W<sub>3</sub>MoS<sub>6</sub>Se<sub>2</sub> in #187, neutral Se on the S site (site 3 of 3), 36-atom cell, chemical potentials of the pure elements by PET-OMat-S (machine-learned potential) (remark: doubtful: it includes the strain energy of another functional's geometry) => formation enthalpy 0.37 eV
platinum palladium silicide Pt<sub>2</sub>PdSi<sub>4</sub> in #166, neutral interstitial N, 28-atom cell, chemical potentials of the pure elements by r2SCAN+rVV10+SOC (remark: doubtful: it includes the strain energy of another functional's geometry) => formation enthalpy 0.68 eV
YScN2 in P2/m, neutral N vacancy (site 2 of 4), 24-atom cell, from the pure elements by MACE-MPA-0 (machine-learned potential) => formation enthalpy 3.00 eV
La<sub>2</sub>NTe in #66, neutral N vacancy, 32-atom cell, chemical potentials of the pure elements by PET-OMAD-S (machine-learned potential) => formation enthalpy 2.65 eV
La<sub>3</sub>Cu<sub>4</sub>P<sub>4</sub>O<sub>2</sub> in #139, neutral P on the Cu site, 26-atom cell, chemical potentials of the pure elements by PBEsol => formation enthalpy 1.73 eV
hafnium niobium carbide Hf<sub>2</sub>Nb<sub>2</sub>C<sub>3</sub> in #2, neutral interstitial Hf, 35-atom cell, chemical potentials of the pure elements by PET-OMAD-S (machine-learned potential) => formation enthalpy 6.39 eV
hafnium zirconium tantalum nitride HfZr<sub>2</sub>TaN<sub>4</sub> in #187, neutral Hf on the Ta site, 32-atom cell, chemical potentials of the pure elements by r2SCAN+SOC (remark: doubtful: it includes the strain energy of another functional's geometry) => formation enthalpy -1.40 eV
ScRh4Ga3 in Pmmm, neutral Sc-on-Rh antisite (next to 6 Ga, 6 Rh and 2 Sc), 32-atom cell, from the pure elements by r2SCAN+SOC (remark: doubtful: it includes the strain energy of another functional's geometry) => formation enthalpy 1.45 eV
Ca-Mg-Ga compound Ca<sub>5</sub>MgGa<sub>2</sub> in #69, neutral Ga on the Ca site (14-fold site), 32-atom cell, chemical potentials of the pure elements by LDA (remark: doubtful: it includes the strain energy of another functional's geometry) => formation enthalpy 0.29 eV
palladium sulfide Pd<sub>3</sub>S<sub>4</sub> in #227, neutral interstitial Pd, sulfur-rich, 56 atoms/cell by PET-MAD-S 1.6 (machine-learned potential) => formation enthalpy 1.89 eV
Sc2HfN3 in P-3m1, neutral Sc vacancy, 24-atom cell, from the pure elements by r2SCAN => formation enthalpy 4.91 eV
Ca-Rh-In compound Ca<sub>3</sub>Rh<sub>8</sub>In in #8, neutral Ca on the Rh site (site 4 of 4), 36-atom cell, chemical potentials of the pure elements by BEEF-vdW (remark: doubtful: it includes the strain energy of another functional's geometry) => formation enthalpy 1.32 eV
silver vanadium selenide Ag<sub>3</sub>VSe<sub>4</sub> in #215, neutral Se on the Ag site, 32-atom cell, chemical potentials of the pure elements by r2SCAN => formation enthalpy 1.57 eV
NaPoSe<sub>2</sub> in #141, neutral Se on the Na site, 32-atom cell, chemical potentials of the pure elements by r2SCAN+D3(BJ) (remark: doubtful) => formation enthalpy 4.06 eV
calcium copper platinum oxide CaCuPtO<sub>4</sub> in #74, neutral Cu vacancy, 28-atom cell, chemical potentials of the pure elements by SevenNet-0 (machine-learned potential) (remark: doubtful: it relaxed to a cell whose proportions differ from the given one's by over 8%) => formation enthalpy 1.13 eV
MnPd2Au in P4/mmm, neutral Pd vacancy, 32-atom cell, from the pure elements by r2SCAN+rVV10 (remark: doubtful: it includes the strain energy of another functional's geometry) => formation enthalpy 1.62 eV
NbWS<sub>3</sub>Te in #6, neutral Te on the W site, 36-atom cell, chemical potentials of the pure elements by PET-OMAD-S (machine-learned potential) (remark: doubtful: it includes the strain energy of another functional's geometry) => formation enthalpy 3.76 eV
strontium magnesium palladium silicide SrMgPdSi<sub>2</sub> in #119, neutral Pd on the Si site, 25-atom cell, chemical potentials of the pure elements by PBEsol => formation enthalpy 0.27 eV
Ti-Rh-Zn compound TiRh<sub>5</sub>Zn<sub>2</sub> in #139, neutral Ti on the Zn site, 32-atom cell, chemical potentials of the pure elements by HSE06 (remark: doubtful: it includes the strain energy of another functional's geometry) => formation enthalpy -1.28 eV
Y<sub>6</sub>Bi<sub>2</sub>Sb<sub>3</sub>Te in #12, neutral interstitial Sb, 36-atom cell, chemical potentials of the pure elements by PBEsol => formation enthalpy 3.57 eV
ScGa3Al3N7 in Cm, neutral H interstitial, 42-atom cell, from the pure elements by r2SCAN+rVV10 (remark: doubtful: it includes the strain energy of another functional's geometry) => formation enthalpy 2.43 eV
Ti-Cr-Co compound Ti<sub>2</sub>CrCo in #123, neutral Ti on the Co site, 32-atom cell, chemical potentials of the pure elements by r2SCAN+rVV10 => formation enthalpy 1.31 eV
Hf-Ag-Cu compound Hf<sub>2</sub>AgCu in #99, neutral Cu vacancy, 32-atom cell, chemical potentials of the pure elements by HSE06 (remark: doubtful: it includes the strain energy of another functional's geometry) => formation enthalpy 1.14 eV
MgZn<sub>2</sub>S<sub>2</sub>Se in #8, neutral S on the Se site, 36-atom cell, chemical potentials of the pure elements by PET-OMat-S (machine-learned potential) => formation enthalpy -0.23 eV
francium gold chloride Fr<sub>4</sub>AuCl<sub>3</sub> in #65, neutral interstitial Fr, 32-atom cell, chemical potentials of the pure elements by HSE06 (remark: doubtful: it includes the strain energy of another functional's geometry) => formation enthalpy 1.89 eV
Nb<sub>8</sub>As<sub>3</sub>P<sub>5</sub> in #35, neutral P vacancy (site 2 of 3), 32-atom cell, chemical potentials of the pure elements by PET-MAD-S 1.6 (machine-learned potential) => formation enthalpy 4.16 eV
Ge<sub>7</sub>Si in #6, neutral Ge vacancy (site 12 of 14), germanium-rich, 64 atoms/cell by TPSS (remark: doubtful: it includes the strain energy of another functional's geometry) => formation enthalpy 1.48 eV
Mg-Pd-Ag compound Mg<sub>3</sub>Pd<sub>2</sub>Ag<sub>3</sub> in #189, neutral Mg vacancy, 24-atom cell, chemical potentials of the pure elements by HSE06 (remark: doubtful: it includes the strain energy of another functional's geometry) => formation enthalpy 1.96 eV
TiMo<sub>3</sub>S<sub>4</sub>Se<sub>4</sub> in #156, neutral S vacancy (site 1 of 4), 36-atom cell, chemical potentials of the pure elements by PET-OMat-S (machine-learned potential) (remark: doubtful: it includes the strain energy of another functional's geometry) => formation enthalpy 3.01 eV
Sc2GaAl2N5 in R-3m, neutral Al-on-Ga antisite, 40-atom cell, from the pure elements by r2SCAN+D3(BJ) => formation enthalpy -2.42 eV
Ti8C3N4 in C2/m, neutral N vacancy (site 2 of 3), 30-atom cell, from the pure elements by HSE06 (remark: doubtful: it includes the strain energy of another functional's geometry) => formation enthalpy 5.09 eV
Cd<sub>3</sub>Ga<sub>2</sub>GeO<sub>8</sub> in #8, neutral O vacancy (site 5 of 8), 28-atom cell, chemical potentials of the pure elements by r2SCAN+rVV10 => formation enthalpy 3.19 eV